First-principles data

Compound & Case & Method & Remark & μ_Ti (Hirshfeld) [Bohr magnetons] & Spin moment of the whole cell (N↑ − N↓) [Bohr magnetons] \\
\hline
single Ti atom on freestanding 1T-HfS$_{2}$ monolayer with two S vacancies at nearest sites on opposite faces & at the saddle point for penetration through the sheet & r2SCAN+rVV10 & the spin state depends on the k-mesh; the highest hop lies on one face, not in the crossing & 1.59 & 0 \\
one Ti atom on free-standing pristine monolayer 1H-WSe2, at 6% biaxial tension & at the transition state for passing through & r2SCAN+rVV10 & the spin state depends on the k-mesh; the highest hop lies on one face, not in the crossing & 2.34 & 4 \\
one Ti atom on free-standing pristine graphene, at 4% biaxial tension & where it lands & r2SCAN+rVV10 & the spin state depends on the k-mesh & 1.97 & 2 \\